Computed values

According to r²SCAN, a Ga atom (bonded to 4 O; 3.15 Å from the defect) at interstitial H (charge -1; as a hydroxyl; nearest metals Zn at 2.4 Å, Zn at 2.5 Å, In at 2.7 Å, In at 2.8 Å and Ga at 3.2 Å) in amorphous InGaZnO4 (cooled at 270 K/ps) (remark: such values missed their lab check; a learned potential made the glass; metals trap two of the electrons, and in HSE06 such forms are almost never as stable as charge +1) has a C_Q(⁷¹Ga) of 15.8 MHz and an asymmetry parameter of the nuclear quadrupole interaction of 0.35.